Calculated properties

Calculations on W₂Mo₂S₇Se in Pm (-0.8% biaxial strain in the (001) plane) with HSE06@PBE yield a calculated band gap of 1.41 eV.